Calculated properties

At the DFT (PBE) level, HfNi2Si2 (I4/mmm, #139) (under biaxial strain of +2.4% in the (001) plane) shows a (001) out-of-plane strain of -2.491 %. According to DFT (PBEsol), NiCu2Zn (P4/mmm) (+1% biaxial strain in the (001) plane) has a (001) out-of-plane strain of -1.213 %. According to DFT (PBE), Ba2SnTiO6 (P4/mmm, #123) (under biaxial strain of +4.5% in the (001) plane) has a (001) out-of-plane strain of -2.702 %. At the r2SCAN meta-GGA level, KLaSn2O6 (P4/mmm, #123) (under biaxial strain of +2.4% in the (001) plane) shows a (001) out-of-plane strain of -1.333 %. According to DFT (PBE), Hf2SnSiO8 (I-4m2, #119) (under biaxial strain of +1.5% in the (001) plane) has a (001) out-of-plane strain of -0.921 %. At the DFT (PBE) level, KLaTi2O6 (P4/mmm) (-0.8% biaxial strain in the (001) plane) shows a (001) out-of-plane strain of 0.604 %. According to DFT (PBEsol), Sr2HfZrO6 (I4/m, #87) (under biaxial strain of +1.6% in the (001) plane) has a (001) out-of-plane strain of -0.763 %. At the DFT (PBEsol) level, BaSrZr2O6 (P4/mmm, #123) (under biaxial strain of +0.75% in the (001) plane) shows a (001) out-of-plane strain of -0.350 %. According to DFT (PBEsol), Ga6InAlN8 (P-42m, #111) (under biaxial strain of +1% in the (001) plane) has a (001) out-of-plane strain of -1.141 %. At the DFT (PBE) level, Sr2TiNbO6 (P4/mmm, #123) (under biaxial strain of +0.75% in the (001) plane) shows a (001) out-of-plane strain of -0.411 %. According to DFT (PBE), InBSb2 (P-4m2, #115) (under biaxial strain of +2% in the (001) plane) has a (001) out-of-plane strain of -1.641 %. According to DFT (PBEsol), Fe2Co3Ni3 (P-4m2, #115) (under biaxial strain of +0.75% in the (001) plane) has a (001) out-of-plane strain of -0.919 %. According to DFT (PBE), Zr2CrB2 (P4/mbm) (+3% biaxial strain in the (001) plane) (remark: not the ground state) has a (001) out-of-plane strain of -1.775 %. At the DFT (PBEsol) level, HfTa2Nb2N5 (I4mm, #107) (under biaxial strain of +1.6% in the (001) plane) shows a (001) out-of-plane strain of -0.790 %. According to DFT (PBEsol), CuO (P42/mmc, #131) (under biaxial strain of +1.2% in the (001) plane) has a (001) out-of-plane strain of -0.912 %. According to DFT (PBEsol), In2GaAs3 (I-4m2, #119) (under biaxial strain of +1.5% in the (001) plane) has a (001) out-of-plane strain of -1.638 %.